Calculated properties

1. BP (boron phosphide) in I4̄m2, tetragonal, point defect As_P, +1.6% biaxial strain in the (001) plane, 1/16 doping: SevenNet-l3i5+D3(BJ) (machine-learned potential) substitution energy 0.76 eV
2. zincblende Si₀.₅Ge₀.₅ in F4̄3m, cubic, point defect Sb_Si, 1 of 27 replaced: GGA-PBE (remark: doubtful: it includes the strain energy of another functional's geometry) substitution energy 0.92 eV